Formula & Space group & System & Functional & Remark & Result \\
\hline
cubic Au & #225 & substitutional gallium dopant & DFT-r2SCAN & - & relaxation volume in a 216-site supercell -1.9 Å3; separation between the defect atom and its nearest Au neighbour 2.89 Å; net atomic charge of the Ga defect atom from Bader analysis 0.74 e \\
complex of one oxygen vacancy and 2 hydrogen atoms near the a-HfO$_2$/a-In$_3$GaZn$_2$O$_8$ interface & - & a-HfO$_2$ side of interface 2, d = 0.0 Å & HISS & one site in one model; the glass itself may hold the carrier; the passivant doesn't stay bonded at the defect; a nearby site is lower; a lower state of another sort isn't counted; includes a wider rearrangement of the stack; the same calculation in HSE06 missed its lab check & +4/+2 trap level above the valence band edge of amorphous In$_3$GaZn$_2$O$_8$ 2.87 eV \\
isolated slab with 8 metal-atom layers built from bulk ferroelectric Pca21 HfO$_2$ in the (101) orientation & - & spontaneous polarization along c, positive termination gains 1 Cl⁻ and negative termination gains 1 H⁺, both per 36 Å² & r2SCAN+rVV10 & not checked against measurements; sensitive to the arrangement of H & vacuum level difference between the polar faces (positive minus negative) 1.37 eV; ionisation potential shift relative to the clean slab (measured from the bulk valence band maximum, averaged over the two faces) 0.03 eV \\
reduced-density amorphous InGaZnO$_4$ (ρ = 5.53 g cm⁻³) & - & O atom (bonded to 3 In and 1 Ga; 3.68 Å from the defect) at interstitial H (charge -1; as a hydroxyl; nearest metals Ga at 2.4 Å, Zn at 2.5 Å, Zn at 2.5 Å, Zn at 2.9 Å and Ga at 3.1 Å) & DFT-r2SCAN & such values missed their lab check; a learned potential made the glass; it may ionize in a larger cell; metals trap two of the electrons, and in HSE06 such forms are almost never as stable as charge +1; includes a lasting rearrangement of the glass & ¹⁷O NMR quadrupolar coupling parameter C_Q -2.34 MHz; η$_Q$ 0.79 \\
an O vacancy near the interface of monoclinic HfO2(001) on amorphous SiO2 & - & 3.4 Å into the amorphous SiO2 from interface 1, at a site bonded to 2 Si & DFT-HSE06 & one site in one model; one charge is only metastable; this method missed its lab check; includes rebonding & ΔQ = (Σ m$_i$ ΔR_i²)^½ between charge states 0 and -2 20.6 amu^½ Å \\
cuprite (Cu$_2$O) & - & palladium-on-copper substitution & G₀W₀@r2SCAN + r2SCAN relaxation energies & spin-orbit coupling matters here, and is left out; less sure for a partly filled d or f shell; a doubtful quasiparticle; not converged with the cell's size; not checked against measurements & (+/0) defect level above the top of the valence band 0.20 eV \\
bare W(110) & - & butanal adsorbed, 1.13 nm² cell & transition-state theory on optB88-vdW//r2SCAN+rVV10 & not checked against measurements & k$_B$ T² d ln k$_{des}$/dT for molecular desorption at 250 °C 2.25 eV; decadic logarithm of the molecular desorption rate constant in s⁻¹ at 150 °C -8.0; decadic logarithm of the molecular desorption rate constant in s⁻¹ at 250 °C -2.9; decadic logarithm of the molecular desorption rate constant in s⁻¹ at 350 °C 0.6; decadic logarithm of the molecular desorption rate constant in s⁻¹ at 450 °C 3.1 \\
diamond cubic Si & #227 & hydrogen at an interstitial site, charge state +1 & DFT-PBEsol & rough, as an atom is too loosely held to be harmonic; rough, as it relaxed to another structure than r2SCAN's; that move may be an artifact of one k-point; rough, as its distortion may be an artifact of one k-point & H–Si bond-stretching force constant (2 nearest Si neighbours) 6.6 eV/Å²; H–Si stretching force constant for the 3rd nearest Si atom 0.8 eV/Å²; H–Si stretching force constant for the 4th nearest Si atom 0.7 eV/Å²; H–Si stretching force constant for the 5th nearest Si atom 0.6 eV/Å² \\
a free-standing (112) film of 3 cation layers cut from tetragonal (P42/nmc) ZrO2 & - & indexed on a 3.6 × 3.6 × 5.2 Å cell, bare, held to its symmetry & r2SCAN+rVV10 & not checked against measurements; keeps its phase only while its symmetry is held & surface energy γ (mean of both faces) 2.04 J/m2; excess energy over the monoclinic bulk crystal (space group P21/c) 1631.9 meV per cation; E − E$_{min}$ (E$_{min}$: lowest energy found for this film) 229 meV per cation; absolute vacuum-level difference between the two surfaces 0.00 eV \\
C2H4 adsorbed on bare Ta(110) & - & coverage 0.81 per nm², intact & vdW-DF2 & the same calculation in r2SCAN+rVV10 missed its lab check; at best metastable, as a reacted form is lower in r2SCAN+rVV10 & electronic adsorption energy ΔE$_{ads}$, exothermic negative -1.00 eV \\
amorphous In-Ga oxide (In:Ga = 1:2) & - & In atom (neighbours O at 2.12, 2.13, 2.15, 2.16 and 2.22 Å; nearest metal Ga at 3.15 Å; 4.81 Å from the defect) at an O vacancy (charge +1; the missing O was bonded to 2 Ga; nearest metals Ga at 1.7 Å, Ga at 1.9 Å, Ga at 2.6 Å, In at 3.3 Å and In at 3.6 Å) & DFT-r2SCAN & a learned potential made the glass; this form is never the stable one in HSE06 & atomic s spin population ρ$_s$ in the PAW sphere 0.004 electrons; p-projected spin density integrated over the atomic PAW sphere 0.004 electrons; n$_d$↑ − n$_d$↓ in the atom's PAW sphere 0.003 electrons \\
cubic Cu-Be compound CuBe & #221 & antiphase boundary on (112), rigid-body shift (1/2)[11$\bar{1}$] & DFT-r2SCAN & rough & excess volume per unit fault area, ΔV/A 0.05 Å \\